| compound | symmetry | case | functional | remark | result |
|---|---|---|---|---|---|
| LuAlO3 (LuAP) | Pnma, #62 | ion: Cu, by: interstitial, directions: 1 | a learned potential (on structures that it relaxed and DFT didn't) | - | migration barrier for interstitial Cu along the easiest path, by a learned potential 0.53 eV |
| BaCu4O4 | P4/nbm | (221) surface | DFT (r2SCAN) | - | work function 4.42 eV |
| Al4Sb3As | I-42m, #121 | - | r2SCAN+rVV10 | - | formation energy -0.31 eV/atom |
| Ba3SrSn2RuO10 | Cmc21 | (010) surface | DFT (r2SCAN) | - | surface energy 0.78 J/m2 |
| CdHg2Se3 | Cc, #9 | - | hybrid DFT (HSE06) | - | calculated least direct gap 0.37 eV; calculated band gap with spin-orbit coupling 0.25 eV |
| BeCu2SiTe4 | I-42m, #121 | - | HSEsol | - | volume 24.5 Å³/atom |
| AlHfAu2 | Fm-3m, #225 | (111) slab | DFT (r2SCAN) | - | surface energy 1.17 J/m2 |
| Al4Cu4TeS7 | Pm, #6 | - | a fit to the RPA's screening (on r2SCAN's bands) | - | inverse range of the screening 1.27 Å⁻¹ |
| InYb3O | Pm-3m, #221 | (100) slab | DFT (r2SCAN) | on the YbIn side of (100), next to In and Yb | barrier to splitting adsorbed N2 in r2SCAN 0.49 eV; energy of N2's fragments side by side in r2SCAN -3.01 eV |
| Y4PoTe5 | F222, #22 | - | r2SCAN+rVV10 | - | density 5.71 g/cm³; energy above competing phases 1 meV/atom; cohesive energy 4.86 eV/atom |
| Ag2CuNa3As2 | C2/m, #12 | - | DFT (r2SCAN) | - | density 4.76 g/cm³; energy above competing phases 11 meV/atom; cohesive energy 2.69 eV/atom |
| Cs4AsF3 | Cmcm | - | r2SCAN+rVV10 | - | shear modulus 10 GPa; Young's modulus 26 GPa |